Computed values

According to RPBE + dilute-defect thermodynamics with r2SCAN vibrations, a silicon monovacancy in calcium disilicide (R-3m) (site of multiplicity 6 and symmetry 3m, lowest such form found) (remark: the same calculation in r2SCAN missed its lab check on diffusion in compounds) has a log₁₀ of the thermal-equilibrium defect concentration per lattice site at 400 °C at exact stoichiometry of -5.3, a log10 of the equilibrium defect concentration per lattice site at 400 °C with 0.2 at.% excess Ca of -2.2 and a log10 of the equilibrium defect concentration per lattice site at 400 °C with 0.2 at.% excess Si of -6.9.

At the PBEsol + dilute-defect thermodynamics with r2SCAN vibrations level, antisite zirconium on the aluminum sublattice in zirconium trialuminide (I4/mmm) (site of multiplicity 4 and symmetry -4m2, D023 structure) (remark: not checked against measurements) shows a log₁₀ of the thermal-equilibrium defect concentration per lattice site at 400 °C at exact stoichiometry of -14.1, a log10 of the equilibrium defect concentration per lattice site at 400 °C with 0.2 at.% excess Al of -24.2 and a log10 of the equilibrium defect concentration per lattice site at 400 °C with 0.2 at.% excess Zr of -5.2.

According to r2SCAN + dilute-defect thermodynamics with r2SCAN vibrations, interstitial silicon in scandium monosilicide (Cmcm) (in an open site, not as a dumbbell, lowest such form found) (remark: not checked against measurements) has a log₁₀ of the thermal-equilibrium defect concentration per lattice site at 400 °C at exact stoichiometry of -23.3, a log10 of the equilibrium defect concentration per lattice site at 400 °C with 0.2 at.% excess Sc of -36.1 and a log10 of the equilibrium defect concentration per lattice site at 400 °C with 0.2 at.% excess Si of -14.5.

At the RPBE + dilute-defect thermodynamics with r2SCAN vibrations level, interstitial aluminum in tantalum trialuminide (I4/mmm) (Al-Al dumbbell on Al's site, oriented about ⟨001⟩, D022 structure) (remark: not checked against measurements) shows a log₁₀ of the thermal-equilibrium defect concentration per lattice site at 400 °C at exact stoichiometry of -27.6, a log10 of the equilibrium defect concentration per lattice site at 400 °C with 0.2 at.% excess Al of -25.7 and a log10 of the equilibrium defect concentration per lattice site at 400 °C with 0.2 at.% excess Ta of -29.0.

According to RPBE + dilute-defect thermodynamics with r2SCAN vibrations, a gold monovacancy in purple plague (Fm-3m) (remark: the same calculation in r2SCAN missed its lab check on diffusion in compounds) has a log₁₀ of the thermal-equilibrium defect concentration per lattice site at 400 °C at exact stoichiometry of -11.5, a log10 of the equilibrium defect concentration per lattice site at 400 °C with 0.2 at.% excess Al of -7.8 and a log10 of the equilibrium defect concentration per lattice site at 400 °C with 0.2 at.% excess Au of -15.2.

At the PBEsol + dilute-defect thermodynamics with r2SCAN vibrations level, a silicon monovacancy in niobium disilicide (P6222) (remark: the same calculation in r2SCAN missed its lab check on diffusion in compounds) shows a log₁₀ of the thermal-equilibrium defect concentration per lattice site at 400 °C at exact stoichiometry of -17.9, a log10 of the equilibrium defect concentration per lattice site at 400 °C with 0.2 at.% excess Nb of -11.1 and a log10 of the equilibrium defect concentration per lattice site at 400 °C with 0.2 at.% excess Si of -24.5.

At the r2SCAN + dilute-defect thermodynamics with r2SCAN vibrations level, aluminum antisite on the copper site paired with copper interstitial in copper dialuminide (I4/mcm) (lowest such form found) (remark: not checked against measurements) shows a log₁₀ of the thermal-equilibrium defect concentration per lattice site at 400 °C at exact stoichiometry of -9.1, a log10 of the equilibrium defect concentration per lattice site at 400 °C with 0.2 at.% excess Al of -8.4 and a log10 of the equilibrium defect concentration per lattice site at 400 °C with 0.2 at.% excess Cu of -9.8.